Calculated properties

When the reaction Si2Cl6* → SiCl2SiCl3* + Cl* on Ni/Si-terminated NiSi(111) precovered with 1.9 dmap per nm² (1.54 nm² cell, dmap: 1-dimethylamino-2-propoxide) is calculated with harmonic transition-state theory on r2SCAN+rVV10//rev-vdW-DF2 (remark: the same calculation in rev-vdW-DF2 missed its lab check on clean surfaces' barriers; the layer has a lower arrangement that the search missed; the saddle is mainly another motion than the bond's breaking; may be too fast, as any rise to the separated fragments isn't counted), the log10 of the rate constant of the forward reaction in s⁻¹ at 200 °C is 6.5, the log10 of the rate constant of the forward reaction in s⁻¹ at 300 °C is 7.4, the log10 of the rate constant of the forward reaction in s⁻¹ at 400 °C is 8.1 and the log10 of the unblocked reaction probability per gas-surface encounter at 300 °C (no blocking by the layer) is -5.0.